Relaxed structures from a DFT study of the etch step *Sn + *OH + HF(g) → *Sn-F + H2O(g) (HF turning OH into H2O; once the site has reacted with 1 HF) on bare rutile SnO2(110)

They can include metastable forms, forms that only their symmetry keeps from distorting, and reference structures, such as a clean host or a free molecule. Many lattices were held, and may come from another functional. Learned potentials proposed many of the starting structures, and made any amorphous part.

A slab (2 F, 2 H, 96 O and 48 Sn atoms), relaxed in r2SCAN+rVV10 with the first 72 atoms held:
148
Lattice="11.7086 0 0 4.0184 10.9974 0 0 0 27.5" pbc="T T F"
O 7.163 0.916 6
O 9.784 2.749 6
O 12.405 4.582 6
O 3.318 6.415 6
O 5.939 8.248 6
O 8.56 10.081 6
Sn 5.852 0 7.164
Sn 8.473 1.833 7.164
Sn 11.095 3.666 7.164
Sn 13.716 5.498 7.164
Sn 4.628 7.331 7.164
Sn 7.25 9.164 7.164
O 9.682 0.104 7.285
O 4.644 1.728 7.286
O 12.303 1.937 7.285
O 7.265 3.561 7.286
O 3.216 3.77 7.285
O 9.886 5.394 7.286
O 5.837 5.603 7.285
O 12.507 7.226 7.286
O 8.458 7.436 7.285
O 3.42 9.059 7.286
O 11.079 9.269 7.285
O 6.041 10.892 7.286
Sn 11.706 0 7.57
Sn 2.619 1.833 7.57
Sn 5.24 3.666 7.57
Sn 7.861 5.498 7.57
Sn 10.482 7.331 7.57
Sn 13.104 9.164 7.57
O 7.163 0.916 8.616
O 9.784 2.749 8.616
O 12.405 4.582 8.616
O 3.318 6.415 8.616
O 5.939 8.248 8.616
O 8.56 10.08 8.616
O 11.706 0 9.556
O 2.619 1.833 9.556
O 5.24 3.666 9.556
O 7.861 5.499 9.556
O 10.482 7.332 9.556
O 13.103 9.165 9.556
Sn 7.163 0.916 10.634
Sn 9.784 2.749 10.634
Sn 12.405 4.582 10.634
Sn 3.317 6.415 10.634
Sn 5.939 8.248 10.634
Sn 8.56 10.081 10.634
O 9.226 0.756 10.745
O 5.099 1.077 10.744
O 11.847 2.589 10.745
O 7.72 2.91 10.744
O 2.76 4.421 10.745
O 10.341 4.743 10.744
O 5.381 6.254 10.745
O 12.962 6.576 10.744
O 8.002 8.087 10.745
O 3.875 8.409 10.744
O 10.623 9.92 10.745
O 6.496 10.242 10.744
Sn 1.308 0.916 10.898
Sn 3.929 2.749 10.898
Sn 6.551 4.582 10.898
Sn 9.172 6.415 10.898
Sn 11.793 8.248 10.898
Sn 14.414 10.081 10.898
O 11.706 0 12.166
O 2.619 1.833 12.166
O 5.24 3.666 12.166
O 7.861 5.498 12.166
O 10.482 7.331 12.166
O 13.104 9.164 12.166
O 7.201 0.912 12.722
O 9.799 2.728 12.747
O 12.396 4.545 12.722
O 3.333 6.45 12.724
O 8.521 10.078 12.724
O 5.926 8.266 12.751
Sn 8.486 1.843 14.048
Sn 11.081 3.657 14.048
Sn 2.009 5.498 13.951
Sn 9.87 10.995 13.951
O 4.695 1.679 14.101
O 7.305 3.507 14.146
O 3.188 3.834 14.109
O 9.922 5.338 14.146
O 12.536 7.161 14.101
Sn 4.646 7.339 14.057
Sn 7.236 9.15 14.057
O 11.028 9.316 14.109
O 9.654 0.149 14.203
Sn 2.641 1.846 14.207
O 12.271 1.979 14.203
O 5.803 5.656 14.155
O 8.42 7.485 14.155
O 3.453 9.016 14.201
Sn 13.083 9.148 14.207
O 6.07 10.847 14.201
Sn 4.018 10.995 14.249
Sn 5.247 3.668 14.261
Sn 7.863 5.496 14.27
Sn 10.478 7.325 14.261
O 7.13 0.913 15.32
O 12.419 4.612 15.32
O 3.298 6.388 15.321
O 8.592 10.09 15.321
O 9.774 2.763 15.419
O 5.945 8.238 15.432
O 2.74 1.908 16.207
O 12.991 9.077 16.207
O 5.26 3.66 16.293
O 7.873 5.482 16.297
O 10.481 7.31 16.293
O 4.021 10.99 16.361
Sn 7.158 0.911 17.305
Sn 12.412 4.585 17.305
Sn 3.316 6.408 17.307
Sn 8.568 10.08 17.306
O 9.19 0.721 17.402
O 11.893 2.611 17.4
O 3.832 8.379 17.427
O 6.539 10.271 17.427
Sn 1.441 1 17.484
Sn 9.807 2.716 17.496
Sn 5.924 8.269 17.529
Sn 14.29 9.985 17.484
O 5.137 1.02 17.631
O 2.725 4.469 17.619
O 5.308 6.299 17.618
O 13.003 6.52 17.63
O 7.986 8.172 17.618
O 10.592 9.97 17.62
O 7.759 2.813 17.659
O 10.419 4.673 17.659
Sn 3.974 2.775 17.764
Sn 6.559 4.584 17.751
Sn 9.168 6.408 17.751
Sn 11.754 8.215 17.764
O 2.59 1.82 18.857
O 5.262 3.669 18.946
O 7.86 5.501 18.921
O 10.472 7.312 18.945
O 13.126 9.186 18.856
O 11.61 0.139 19.046
H 11.053 0.936 19.407
F 10.198 2.162 19.41
F 5.619 8.707 19.42
H 4.312 10.577 19.743

A slab (2 F, 2 H, 96 O and 48 Sn atoms), relaxed in r2SCAN+rVV10 with the first 72 atoms held:
148
Lattice="11.7086 0 0 4.0184 10.9974 0 0 0 27.5" pbc="T T F"
O 7.163 0.916 6
O 9.784 2.749 6
O 12.405 4.582 6
O 3.318 6.415 6
O 5.939 8.248 6
O 8.56 10.081 6
Sn 5.852 0 7.164
Sn 8.473 1.833 7.164
Sn 11.095 3.666 7.164
Sn 13.716 5.498 7.164
Sn 4.628 7.331 7.164
Sn 7.25 9.164 7.164
O 9.682 0.104 7.285
O 4.644 1.728 7.286
O 12.303 1.937 7.285
O 7.265 3.561 7.286
O 3.216 3.77 7.285
O 9.886 5.394 7.286
O 5.837 5.603 7.285
O 12.507 7.226 7.286
O 8.458 7.436 7.285
O 3.42 9.059 7.286
O 11.079 9.269 7.285
O 6.041 10.892 7.286
Sn 11.706 0 7.57
Sn 2.619 1.833 7.57
Sn 5.24 3.666 7.57
Sn 7.861 5.498 7.57
Sn 10.482 7.331 7.57
Sn 13.104 9.164 7.57
O 7.163 0.916 8.616
O 9.784 2.749 8.616
O 12.405 4.582 8.616
O 3.318 6.415 8.616
O 5.939 8.248 8.616
O 8.56 10.08 8.616
O 11.706 0 9.556
O 2.619 1.833 9.556
O 5.24 3.666 9.556
O 7.861 5.499 9.556
O 10.482 7.332 9.556
O 13.103 9.165 9.556
Sn 7.163 0.916 10.634
Sn 9.784 2.749 10.634
Sn 12.405 4.582 10.634
Sn 3.317 6.415 10.634
Sn 5.939 8.248 10.634
Sn 8.56 10.081 10.634
O 9.226 0.756 10.745
O 5.099 1.077 10.744
O 11.847 2.589 10.745
O 7.72 2.91 10.744
O 2.76 4.421 10.745
O 10.341 4.743 10.744
O 5.381 6.254 10.745
O 12.962 6.576 10.744
O 8.002 8.087 10.745
O 3.875 8.409 10.744
O 10.623 9.92 10.745
O 6.496 10.242 10.744
Sn 1.308 0.916 10.898
Sn 3.929 2.749 10.898
Sn 6.551 4.582 10.898
Sn 9.172 6.415 10.898
Sn 11.793 8.248 10.898
Sn 14.414 10.081 10.898
O 11.706 0 12.166
O 2.619 1.833 12.166
O 5.24 3.666 12.166
O 7.861 5.498 12.166
O 10.482 7.331 12.166
O 13.104 9.164 12.166
O 7.186 0.915 12.72
O 9.792 2.737 12.736
O 12.398 4.56 12.72
O 3.333 6.447 12.724
O 5.928 8.263 12.749
O 8.524 10.078 12.725
Sn 8.478 1.84 14.023
Sn 11.085 3.664 14.023
Sn 2.01 5.502 13.958
Sn 9.865 10.995 13.958
O 4.69 1.678 14.119
O 7.303 3.507 14.146
O 3.183 3.833 14.113
O 9.923 5.339 14.146
O 12.538 7.166 14.119
Sn 4.645 7.342 14.055
Sn 7.233 9.152 14.055
O 11.031 9.321 14.113
Sn 11.706 0 14.246
O 9.649 0.158 14.18
Sn 2.632 1.845 14.219
O 12.264 1.986 14.18
O 5.802 5.656 14.154
O 8.419 7.486 14.155
O 3.452 9.016 14.19
Sn 13.087 9.156 14.219
O 6.07 10.847 14.19
Sn 5.243 3.669 14.26
Sn 7.861 5.498 14.268
Sn 10.478 7.33 14.26
O 7.141 0.916 15.324
O 12.412 4.602 15.324
O 3.302 6.386 15.322
O 8.592 10.085 15.322
O 9.771 2.766 15.382
O 5.947 8.236 15.429
O 2.685 1.911 16.226
O 13.007 9.129 16.226
O 11.695 0.014 16.324
O 5.253 3.66 16.291
O 7.877 5.475 16.297
O 10.482 7.316 16.291
Sn 7.156 0.916 17.308
Sn 12.407 4.587 17.308
Sn 3.311 6.415 17.307
Sn 8.562 10.086 17.307
Sn 9.79 2.74 17.411
O 3.833 8.378 17.418
O 6.538 10.269 17.417
O 9.199 0.759 17.467
Sn 1.398 0.973 17.541
O 11.853 2.615 17.464
Sn 5.921 8.272 17.526
Sn 14.328 10.015 17.542
O 5.133 1.027 17.617
O 2.715 4.474 17.627
O 5.304 6.3 17.616
O 12.997 6.526 17.616
O 7.985 8.175 17.615
O 10.589 9.98 17.627
O 7.763 2.826 17.673
O 10.405 4.673 17.673
Sn 3.952 2.77 17.757
Sn 6.546 4.593 17.751
Sn 9.162 6.423 17.752
Sn 11.765 8.232 17.757
O 11.624 0.117 18.948
O 2.584 1.825 18.869
O 5.255 3.658 18.936
O 7.856 5.505 18.919
O 10.484 7.314 18.936
O 13.121 9.192 18.869
F 5.628 8.693 19.42
H 10.813 1.28 19.46
F 10.24 2.103 19.552
H 4.356 10.512 19.591

A slab (2 F, 95 O and 48 Sn atoms), relaxed in r2SCAN+rVV10 with the first 72 atoms held:
145
Lattice="11.7086 0 0 4.0184 10.9974 0 0 0 27.5" pbc="T T F"
O 7.163 0.916 6
O 9.784 2.749 6
O 12.405 4.582 6
O 3.318 6.415 6
O 5.939 8.248 6
O 8.56 10.081 6
Sn 5.852 0 7.164
Sn 8.473 1.833 7.164
Sn 11.095 3.666 7.164
Sn 13.716 5.498 7.164
Sn 4.628 7.331 7.164
Sn 7.25 9.164 7.164
O 9.682 0.104 7.285
O 4.644 1.728 7.286
O 12.303 1.937 7.285
O 7.265 3.561 7.286
O 3.216 3.77 7.285
O 9.886 5.394 7.286
O 5.837 5.603 7.285
O 12.507 7.226 7.286
O 8.458 7.436 7.285
O 3.42 9.059 7.286
O 11.079 9.269 7.285
O 6.041 10.892 7.286
Sn 11.706 0 7.57
Sn 2.619 1.833 7.57
Sn 5.24 3.666 7.57
Sn 7.861 5.498 7.57
Sn 10.482 7.331 7.57
Sn 13.104 9.164 7.57
O 7.163 0.916 8.616
O 9.784 2.749 8.616
O 12.405 4.582 8.616
O 3.318 6.415 8.616
O 5.939 8.248 8.616
O 8.56 10.08 8.616
O 11.706 0 9.556
O 2.619 1.833 9.556
O 5.24 3.666 9.556
O 7.861 5.499 9.556
O 10.482 7.332 9.556
O 13.103 9.165 9.556
Sn 7.163 0.916 10.634
Sn 9.784 2.749 10.634
Sn 12.405 4.582 10.634
Sn 3.317 6.415 10.634
Sn 5.939 8.248 10.634
Sn 8.56 10.081 10.634
O 9.226 0.756 10.745
O 5.099 1.077 10.744
O 11.847 2.589 10.745
O 7.72 2.91 10.744
O 2.76 4.421 10.745
O 10.341 4.743 10.744
O 5.381 6.254 10.745
O 12.962 6.576 10.744
O 8.002 8.087 10.745
O 3.875 8.409 10.744
O 10.623 9.92 10.745
O 6.496 10.242 10.744
Sn 1.308 0.916 10.898
Sn 3.929 2.749 10.898
Sn 6.551 4.582 10.898
Sn 9.172 6.415 10.898
Sn 11.793 8.248 10.898
Sn 14.414 10.081 10.898
O 11.706 0 12.166
O 2.619 1.833 12.166
O 5.24 3.666 12.166
O 7.861 5.498 12.166
O 10.482 7.331 12.166
O 13.104 9.164 12.166
O 7.209 0.911 12.724
O 12.394 4.537 12.724
O 3.327 6.463 12.724
O 8.512 10.088 12.724
O 9.803 2.721 12.753
O 5.917 8.278 12.753
Sn 5.851 0.001 13.952
Sn 13.715 5.5 13.952
O 4.697 1.683 14.093
Sn 8.485 1.847 14.062
O 7.302 3.509 14.142
Sn 11.076 3.659 14.062
O 3.189 3.839 14.092
O 9.921 5.34 14.142
O 5.799 5.659 14.141
O 12.531 7.161 14.093
Sn 4.644 7.34 14.062
O 8.417 7.491 14.141
Sn 7.235 9.152 14.062
O 11.023 9.317 14.092
O 9.659 0.147 14.232
Sn 2.646 1.854 14.197
O 12.27 1.973 14.232
O 3.45 9.027 14.234
Sn 13.074 9.146 14.198
O 6.061 10.853 14.233
Sn 11.705 0.001 14.254
Sn 5.246 3.672 14.258
Sn 7.86 5.5 14.261
Sn 10.474 7.328 14.258
O 7.137 0.893 15.322
O 12.435 4.598 15.322
O 3.285 6.402 15.322
O 8.583 10.106 15.321
O 9.784 2.749 15.43
O 5.936 8.251 15.43
O 2.759 1.936 16.193
O 12.959 9.068 16.194
O 5.24 3.671 16.282
O 7.859 5.501 16.275
O 10.477 7.333 16.282
O 11.703 0.003 16.472
Sn 7.155 0.913 17.313
Sn 12.41 4.588 17.313
Sn 3.308 6.416 17.314
Sn 8.562 10.089 17.313
O 9.19 0.725 17.463
Sn 1.486 1.046 17.453
O 11.888 2.612 17.46
O 7.719 2.827 17.544
Sn 9.783 2.75 17.526
O 10.419 4.715 17.544
O 5.298 6.288 17.547
O 8 8.176 17.544
Sn 5.936 8.252 17.527
O 3.83 8.392 17.464
Sn 14.231 9.958 17.455
O 6.526 10.278 17.46
O 5.131 1.028 17.622
O 2.722 4.475 17.627
O 12.996 6.528 17.624
O 10.586 9.974 17.625
Sn 6.557 4.591 17.728
Sn 9.161 6.411 17.728
Sn 3.992 2.798 17.771
Sn 11.725 8.205 17.771
O 2.607 1.83 18.856
O 5.276 3.686 18.947
O 7.858 5.503 18.893
O 10.45 7.305 18.946
O 13.11 9.173 18.857
F 9.942 2.53 19.436
F 5.785 8.477 19.436
